Nb₂CAs MAX phase
functional: DFT (LDA)
remark: the same as without the splitting, since it is a metal in LDA
highest zone-centre mode frequency (LO/TO splitting included): 637 cm⁻¹

rocksalt strontium monoxide (space group Fm3̄m)
functional: r2SCANh
highest zone-centre mode frequency (LO/TO splitting included): 478 cm⁻¹
longitudinal optical phonon frequency at the Γ point: 478 cm⁻¹
experiment: zone-centre LO phonon = 472 cm⁻¹

cubic zirconium(IV) oxide
functional: revPBE
highest zone-centre mode frequency (LO/TO splitting included): 624 cm⁻¹
longitudinal optical phonon frequency at the Γ point: 624 cm⁻¹
experiment: zone-centre LO phonon = 680 cm⁻¹ (fluorite)

ZnAl2O4 spinel (space group Fd-3m)
functional: RPBE
highest zone-centre mode frequency (LO/TO splitting included): 773 cm⁻¹